Computed values

crystal; space group; functional; remark; magnetic moment [μB/atom]
BiOBr; P213; HSEsol; -; 0.0
Fr2MnF5; C2; r2SCAN+U+rVV10; the magnetic order is undecided; 0.5